Relaxed structures from a DFT study of the aqueous cleavage of the Si-C bond of Si(OSiH3)2(OH)-CH3 (a cluster model of a low-k organosilicate) by water; 3 further explicit waters

They can include metastable forms and fragments. Learned potentials proposed many of the starting structures.

An intermediate (1 C, 18 H, 7 O and 3 Si atoms, singlet), relaxed in B3LYP-D4 in a continuum of water:
29
pbc="F F F"
O 1.524 0.58 0.666
Si 1.423 -0.496 -0.422
O 0.901 -1.965 -0.173
Si 0.167 -3.195 0.683
O 2.047 -0.346 -1.869
Si 2.747 0.615 -3.045
C -1.087 0.185 -1.798
O -2.002 -0.443 1.676
O 0.302 0.107 3.047
O 0.108 3.008 0.591
O -2.546 2.12 0.883
H -2.979 2.576 1.62
H -1.224 -3.31 0.201
H 0.216 -2.88 2.125
H 0.932 -4.424 0.386
H 4.09 0.061 -3.314
H 2.832 2.002 -2.54
H 1.885 0.534 -4.241
H -2.175 0.29 -1.681
H -0.854 -0.854 -2.068
H -0.715 0.871 -2.571
H -1.201 -0.313 2.243
H -2.652 -0.876 2.249
H 0.825 0.283 2.226
H 0.708 -0.681 3.439
H -0.824 2.715 0.696
H 0.628 2.177 0.614
H -0.654 0.472 -0.822
H -2.42 1.189 1.198
